Calculated properties

When monoclinic PaGaI6 in #12 is calculated with r2SCAN+rVV10 shifted to the HSE06 gap, the refractive index at long wavelengths is 2.34, the electronic permittivity is 5.50, the refractive index at 589 nm is 2.76, the birefringence at long wavelengths is 0.208, the birefringence at 589 nm is 0.529 and the onset of direct absorption at 1 per μm is 2.15 eV. When orthorhombic BaRbPO4 in #62 is calculated with r2SCAN shifted to the HSE06 gap, the refractive index at long wavelengths is 1.67, the electronic permittivity is 2.79, the refractive index at 589 nm is 1.69, the birefringence at long wavelengths is 0.006, the birefringence at 589 nm is 0.006 and the Abbe number is 69. We ran r2SCAN shifted to the HSE06 gap on tetragonal TaGaPtO6 in #102 and found that its refractive index at long wavelengths is 2.32, its electronic permittivity is 5.40, its refractive index at 589 nm is 2.41, its birefringence at long wavelengths is 0.154, its birefringence at 589 nm is 0.166 and its Abbe number is 20. We ran r2SCAN+rVV10 shifted to the HSE06 gap on orthorhombic Pb2RaS3 in #71 and found that its refractive index at long wavelengths is 2.92, its electronic permittivity is 8.54, its refractive index at 589 nm is 3.42, its birefringence at long wavelengths is 0.153, its birefringence at 589 nm is 0.497 and its onset of direct absorption at 1 per μm is 2.28 eV. When orthorhombic LuSeO3Cl in #62 is calculated with r2SCAN shifted to the HSE06 gap, the refractive index at long wavelengths is 1.82, the electronic permittivity is 3.30, the refractive index at 589 nm is 1.85, the birefringence at long wavelengths is 0.091, the birefringence at 589 nm is 0.098 and the Abbe number is 42. When Na2HgNiF7 in Imma is calculated with r2SCAN+U shifted to the HSE06 gap, the refractive index at long wavelengths is 1.58, the electronic permittivity is 2.50, the refractive index at 589 nm is 1.61, the birefringence at long wavelengths is 0.090, the birefringence at 589 nm is 0.101 and the Abbe number is 27. We ran r2SCAN+rVV10 shifted to the HSE06 gap on monoclinic PuLa2Rb3S6 in #12 and found that its refractive index at long wavelengths is 2.04, its electronic permittivity is 4.17, its refractive index at 589 nm is 2.11, its birefringence at long wavelengths is 0.121, its birefringence at 589 nm is 0.147 and its Abbe number is 20. We ran r2SCAN shifted to the HSE06 gap on rhombohedral MoWZrO8 in #146 and found that its refractive index at long wavelengths is 2.05, its electronic permittivity is 4.21, its refractive index at 589 nm is 2.11, its birefringence at long wavelengths is 0.032, its birefringence at 589 nm is 0.034 and its Abbe number is 23. We ran r2SCAN+rVV10 shifted to the HSE06 gap on monoclinic C12H8CdN4O2 in #14 and found that its refractive index at long wavelengths is 1.86, its electronic permittivity is 3.46, its refractive index at 589 nm is 1.97, its birefringence at long wavelengths is 0.419, its birefringence at 589 nm is 0.527 and its Abbe number is 7.4. We ran r2SCAN+rVV10 shifted to the HSE06 gap on orthorhombic K2S5 in #19 and found that its refractive index at long wavelengths is 2.14, its electronic permittivity is 4.57, its refractive index at 589 nm is 2.28, its birefringence at long wavelengths is 0.096, its birefringence at 589 nm is 0.113 and its onset of direct absorption at 1 per μm is 2.81 eV. We ran r2SCAN+rVV10 shifted to the HSE06 gap on monoclinic ScCe2Rb3Se6 in #12 and found that its refractive index at long wavelengths is 2.09, its electronic permittivity is 4.36, its refractive index at 589 nm is 2.16, its birefringence at long wavelengths is 0.100, its birefringence at 589 nm is 0.118 and its Abbe number is 22. When monoclinic DyNd2Na3Se6 in #12 is calculated with r2SCAN+rVV10 shifted to the HSE06 gap, the refractive index at long wavelengths is 2.39, the electronic permittivity is 5.70, the refractive index at 589 nm is 2.56, the birefringence at long wavelengths is 0.138, the birefringence at 589 nm is 0.187 and the onset of direct absorption at 1 per μm is 3.36 eV. When triclinic Nb2Ca2O7 in #2 is calculated with r2SCAN shifted to the HSE06 gap, the refractive index at long wavelengths is 1.89, the electronic permittivity is 3.59, the refractive index at 589 nm is 1.93, the birefringence at long wavelengths is 0.068, the birefringence at 589 nm is 0.074 and the Abbe number is 39. When Nb2Ca2O7 (P21) is measured, the refractive index is 2.16 (single crystal, middle principal value). When triclinic C12H16N2O12 in #2 is calculated with r2SCAN+rVV10 shifted to the HSE06 gap, the refractive index at long wavelengths is 1.63, the electronic permittivity is 2.67, the refractive index at 589 nm is 1.66, the birefringence at long wavelengths is 0.232, the birefringence at 589 nm is 0.248 and the Abbe number is 44. We ran r2SCAN shifted to the HSE06 gap on orthorhombic BiAgSCl2 in #63 and found that its refractive index at long wavelengths is 2.48, its electronic permittivity is 6.15, its refractive index at 589 nm is 2.67, its birefringence at long wavelengths is 0.107, its birefringence at 589 nm is 0.143 and its onset of direct absorption at 1 per μm is 2.66 eV. We ran r2SCAN shifted to the HSE06 gap on cubic Pu3LiK4O12 in #229 and found that its refractive index at long wavelengths is 2.13, its electronic permittivity is 4.55, its refractive index at 589 nm is 2.30, its onset of direct absorption at 1 per μm is 2.59 eV, its calculated onset above band gap is 0.32 eV and its onset of direct absorption at 10 per μm is 2.86 eV.